First-principles data

compound & system & method & remark & Eth (thermochemical, 0 K) [eV] \\
\hline
the gas-phase dissociative electron attachment e⁻ + CrO2(OiPr)2 → CrO(OiPr)2⁻ + O & - & ωB97M-V//ωB97X-D3(BJ) & not checked against measurements; the double hybrid and the other functionals disagree & 2.25 \\
gas-phase dissociative electron attachment e⁻ + Co(acac)(C2H4) → Co(acac)⁻ + C2H4 & acac: acetylacetonato & ωB97M-V//ωB97X-D3(BJ) & not checked against measurements & 1.24 \\
gas-phase dissociative ionization e⁻ + CrCp(OH) → Cr(OH) + Cp⁺ + 2 e⁻ & - & r2SCAN-D4//ωB97X-D3(BJ) & not checked against measurements & 11.30 \\
gas-phase dissociative electron attachment e⁻ + TePhCl → TePh + Cl⁻ & - & B2GP-PLYP-D3(BJ)//ωB97X-D3(BJ) & not checked against measurements & -0.96 \\